## NaScMn₂O₆ in I4̄2m
PW91 results
remark: not the ground state
maximum local spin moment: 2.596 μ_B

## colquiriite-type LiCaVF₆ in P3̄1c
PBE+U results
maximum local spin moment: 1.856 μ_B